Task: estimate the DFT (PBEsol) result for Cu2Ga4S6IBr (P1) (at 3 GPa).
Answer: electron effective mass 0.22 electron masses